## tetragonal HfTiO₄ [I4₁md, tetragonal]
GLLB-SC results
hole effective mass (harmonic mean over directions): 2.374 m_0

## monoclinic SnSi₅Ge₆ [Cm, monoclinic]
mBJ results
hole effective mass (harmonic mean over directions): 0.182 m_0

## orthorhombic W₂Se₃Te [Pmn2₁, orthorhombic], 2D form, 2 monolayers
rev-vdW-DF2 results
hole effective mass (harmonic mean over directions): 0.488 m_0

## Na3Li5Se4 [P-43m]
PBE+D3 results
hole effective mass (harmonic mean over directions): 0.701 m_0

## trigonal Sn₄TeS₃Se₄ [P3m1, trigonal], 2D form, 1 ML
revPBE+D3(BJ) results
hole effective mass (harmonic mean over directions): 0.432 m_0

## trigonal PtAsF [P3m1, trigonal]
GLLB-SC results
hole effective mass (harmonic mean over directions): 0.478 m_0

## monoclinic HfZrS₃Se [Cm, monoclinic]
PBE+D3(BJ) results
hole effective mass (harmonic mean over directions): 0.553 m_0

## Cs2SnGeCl6 [P4/mmm]
DFT-PBEsol results
remark: doubtful: the gap is so narrow that the bands may be inverted
hole effective mass (harmonic mean over directions): 0.043 m_0

## ZnGe2O5 [Cmcm]
DFT-r2SCAN results
remark: doubtful
hole effective mass (harmonic mean over directions): 1.294 m_0

## RbKSn2O3 [R-3m]
PBE+D3(BJ) results
hole effective mass (harmonic mean over directions): 0.203 m_0
shear modulus (VRH average): 18.96 GPa
E_VRH: 46.98 GPa
c11: 80.42 GPa
c12: 20.69 GPa
c13: 4.80 GPa

## monoclinic ScIn₂Cu₃O₆ [C2/m, monoclinic]
DFT-PBEsol results
remark: doubtful
hole effective mass (harmonic mean over directions): 2.953 m_0

## BiSb3Se4Te2 [Pm], sheet, 2 layers
PBE+D3(BJ) results
hole effective mass (harmonic mean over directions): 0.276 m_0

## rhombohedral Mg₂HgZn₂Te₅ [R3m, rhombohedral]
DFT-PBE results
hole effective mass (harmonic mean over directions): 0.187 m_0

## Zr₃Se₂S₄, 2D form
DFT-PBE results
hole effective mass (harmonic mean over directions): 0.251 m_0

## monoclinic Ge₅SSe₂Te₂ [Cm, monoclinic]
GLLB-SC results
hole effective mass (harmonic mean over directions): 0.085 m_0

## orthorhombic CsYCdN₂ [P222, orthorhombic]
optB88-vdW results
hole effective mass (harmonic mean over directions): 1.250 m_0

## monoclinic Cs₄Pb₄Br₁₁Cl [Pm, monoclinic]
MS2 results
hole effective mass (harmonic mean over directions): 1.610 m_0

## monoclinic AlIn₃O₆ [Cm, monoclinic]
DFT-PBE results
remark: doubtful
hole effective mass (harmonic mean over directions): 2.027 m_0

## rhombohedral InGaSe₂ [R3m, rhombohedral]
r²SCAN+D4 results
hole effective mass (harmonic mean over directions): 0.205 m_0

## rhombohedral In₂Al₃P₂As₃ [R3m, rhombohedral]
PBE+D3(BJ) results
hole effective mass (harmonic mean over directions): 0.203 m_0

## monoclinic Zn₂Cd₂S₂SeTe [Pm, monoclinic]
DFT-r2SCAN results
hole effective mass (harmonic mean over directions): 0.315 m_0
mixing enthalpy with respect to Pm Cd₄S₂SeTe and Pm Zn₄S₂SeTe: 16.16 meV per atom

## monoclinic GaAl₅P₂As₄ [Cm, monoclinic]
DFT-PBE results
hole effective mass (harmonic mean over directions): 0.238 m_0
shear modulus (VRH average): 42.39 GPa
E_VRH: 106.2 GPa
Poisson's ratio ν_H in the Hill approximation: 0.252
theoretical Vickers hardness (H_v, empirical model): 6.402 GPa

## Sb4Se3Te3 [Pm], sheet, 1 layer
DFT-PBE results
hole effective mass (harmonic mean over directions): 0.643 m_0

## monoclinic InAlO₃ [Cm, monoclinic]
DFT-r2SCAN results
remark: doubtful
hole effective mass (harmonic mean over directions): 3.073 m_0